We ran HSE06 on Ga on Al's site next to a vacancy of Al in alpha-Al2O3 (space group R-3c) (charge -2, spin 1/2, about C1 symmetry, nucleus: Al with 6 O at 1.83 to 1.96 Å, 1.86 Å from the atom with the most spin) (remark: the isotropic part lacks core polarization) and found that its principal ²⁷Al hyperfine coupling of smallest magnitude is -22.7 MHz, its aluminum-27 A-tensor principal value ranked second by magnitude is -26.2 MHz and its largest-magnitude principal component of A(²⁷Al) is -27.0 MHz.